Calculated properties

PBEsol ΔSCF on r2SCAN+rVV10 geometries run on bare Ir(111), Si atom (bonded to 4 Br, and to Ir of the surface) of intact adsorbed SiBr4, coverage 0.98 per nm² (remark: not checked against measurements; at best metastable, as a reacted form is lower) finished: work-function-corrected Si 2p3/2 binding energy shift vs. Si with 4 bonded Br neighbours in SiBr4 vapour (Φ of the adsorbate-free surface added) = -2.72 eV
HSE06 ΔSCF on r2SCAN+rVV10 geometries run on bare, unpassivated (101) surface of the anatase polymorph of TiO2, Si atom (in F3Si; bonded to 3 F, and to O of the surface) of reacted SiF4 (split into F3Si (on O and Ti) and F (on Ti)), adsorbed at an areal density of 0.86/nm² (remark: not checked against measurements; other products may be lower) finished: XPS chemical shift of Si 2p3/2 vs. Si bonded to 4 F in SiF4(g) = -2.38 eV
r2SCAN ΔSCF on r2SCAN+rVV10 geometries run on Ru(0001), with a quarter layer of O in hcp hollows (2×2), Si atom (in Cl3Si; bonded to 3 Cl, and to 2 Ru of the surface) of the adsorbed product of the step Si2Cl6 → SiCl3* + SiCl3* (SiCl3 = trichlorosilyl), coverage 0.99 per nm² (remark: not checked against measurements; the product may have lower forms) finished: vacuum-referenced Si 2p3/2 binding-energy shift (work function of the adsorbate-free surface added) vs. gas-phase Si2Cl6 (Si bonded to 3 Cl and Si) = -2.32 eV, ΔBE_initial(Si 2p3/2) vs Si bonded to 3 Cl and Si in gas-phase Si2Cl6 (adsorbate-free surface WF added) = 0.10 eV, screening contribution to the Si 2p3/2 binding energy shift with respect to Si bound to 3 Cl and Si in gaseous Si2Cl6 (adsorbate-free surface work function added) = -2.42 eV
PBEsol ΔSCF on r2SCAN+rVV10 geometries run on Si(100)-(2×1), with one OH and one H on each dimer, and every OH on the same side of the row, Si atom (in SiH2; bonded to 2 H, and to O and Si of the surface) of reacted SiH2 (turned into H3OSi (with OH from the slab, on Si)), coverage 0.85 per nm² (remark: not checked against measurements; the surface is metastable, as it has a lower form; other products may be lower) finished: XPS chemical shift of Si 2p3/2 vs. Si bonded to 2 H in SiH2(g) = -3.45 eV